Simulation summary

With GGA-PBEsol, we obtain for the band of the bend of OH bonded to Si (the higher in wavenumber of 2 such; one mode per cell) at the reacting site before the step O-H* + O-Ru(EtCp)* → (O)2Ru* + EtCpH (earlier: Ru(EtCp)(dmpd) binds at O-H and loses dmpd as Hdmpd; dmpd = 2,4-dimethylpentadienyl) on amorphous SiO2 with 4.1 OH/nm² (simulation cell of 1.5 nm²) (remark: not checked against measurements; one small patch, and a learned potential made the glass) an out-of-plane IR intensity per cell of 10 km/mol.